Simulation summary

According to DFT (r2SCAN), rhombohedral In2Rh3Mg2 in R-3m has a DOS at EF of 0.39 per eV per atom. According to DFT (r2SCAN), tetragonal Cu4EuP3 in P4/mmm has a DOS at EF of 0.30 per eV per atom. At the DFT (r2SCAN) level, triclinic AuPd3Ti in P-1 shows a DOS at EF of 0.44 per eV per atom. At the DFT (r2SCAN) level, hexagonal CoNbB4 in P6/mmm shows a DOS at EF of 0.22 per eV per atom. According to DFT (r2SCAN), monoclinic Ir3Mn in C2/m has a DOS at EF of 0.68 per eV per atom. According to DFT (r2SCAN), monoclinic Pt3RhNi6 in P21/m has a DOS at EF of 1.03 per eV per atom. According to r2SCAN+rVV10, orthorhombic MnNaFr2As2 in Ibam has a DOS at EF of 0.20 per eV per atom. At the DFT (r2SCAN) level, orthorhombic Pd4Mg4La3 in Immm shows a DOS at EF of 0.57 per eV per atom. According to DFT (r2SCAN), rhombohedral NbSrO3 in R-3c has a DOS at EF of 0.25 per eV per atom. According to DFT (r2SCAN), tetragonal WV8 in I4/mmm has a DOS at EF of 1.31 per eV per atom. According to DFT (r2SCAN), monoclinic InZn2Mg8 in C2/m has a DOS at EF of 0.40 per eV per atom. At the r2SCAN+rVV10 level, Sr2AgAu3Bi4 in P-4m2 shows a DOS at EF of 0.28 per eV per atom.